Computed values

molybdenum vanadium sulfide MoVS4 (space group P-6m2), neutral vanadium monovacancy, 24-atom host supercell
functional: GGA-PBE
density of states within about 0.4 eV of the Fermi energy: 0.296 states/eV per atom
total magnetic moment per cell: 0.004 μB
maximum local spin moment: 0.000 μB

TiMoWReS8 (space group Pmm2)
functional: GGA-PBE
density of states within about 0.4 eV of the Fermi energy: 0.414 states/eV per atom

TaNbC2 (space group P3m1), Pb substituting for Ta, 1 in 9
functional: GGA-PBEsol
density of states within about 0.4 eV of the Fermi energy: 0.574 states/eV per atom

Fe2AsI (space group P4mm), Sn dopant on an As site, 25% Sn-doped
functional: rev-vdW-DF2
density of states within about 0.4 eV of the Fermi energy: 0.709 states/eV per atom
spin polarization P close to the Fermi level: -7.08 %
total magnetic moment per cell: 18.28 μB
maximum local spin moment: 2.275 μB

Tl2Al2P2SbAs (space group Pm)
functional: PBEsol+D3(BJ)
density of states within about 0.4 eV of the Fermi energy: 0.135 states/eV per atom

Sc2Ta2Al3 (space group Cmmm)
functional: GGA-PBEsol
density of states within about 0.4 eV of the Fermi energy: 0.555 states/eV per atom

hafnium tantalum selenide HfTaSe4 (space group P-3m1)
functional: optB88-vdW
density of states within about 0.4 eV of the Fermi energy: 0.349 states/eV per atom

HfWSn2Si4O16 (space group P-4m2), neutral W-on-Si antisite (site 2 of 3), 24-atom cell
functional: GGA-PBEsol
density of states within about 0.4 eV of the Fermi energy: 0.229 states/eV per atom

Rb-Au-In compound RbAu4In2 (space group I4/mcm), neutral In monovacancy, 28-atom host supercell
functional: GGA-PBEsol
density of states within about 0.4 eV of the Fermi energy: 0.311 states/eV per atom

palladium zirconium tungsten sulfide PdZrWS6 (space group Cm), Bi dopant on a S site (site 3 of 6), on 1 of 18 sublattice sites
functional: GGA-PBE
density of states within about 0.4 eV of the Fermi energy: 0.234 states/eV per atom

TaNbS2Se2 (space group P3m1), As substituting for S (next to 3 Nb), 5.56% As
functional: optB88-vdW
density of states within about 0.4 eV of the Fermi energy: 0.571 states/eV per atom

NaPd3 (space group I4/mmm), In substituting for Pd (site 1 of 2), 1 in 24
functional: GGA-PBEsol
remark: doubtful
density of states within about 0.4 eV of the Fermi energy: 0.797 states/eV per atom

Sn2S2SeTe (space group P3m1)
functional: PBE+D3
remark: doubtful
density of states within about 0.4 eV of the Fermi energy: 0.258 states/eV per atom

Pt-Cu-Al compound PtCuAl3 (space group P-3m1)
functional: optB86b-vdW
density of states within about 0.4 eV of the Fermi energy: 0.193 states/eV per atom

cobalt nickel silicide CoNi3Si8 (space group Pm-3m), Fe dopant on a Ni site, on 1 of 12 sublattice sites
functional: LAK
remark: doubtful
density of states within about 0.4 eV of the Fermi energy: 0.137 states/eV per atom

palladium(II) selenide (space group P-3m1), neutral Pd monovacancy, 36-atom host supercell
functional: optB88-vdW
density of states within about 0.4 eV of the Fermi energy: 0.571 states/eV per atom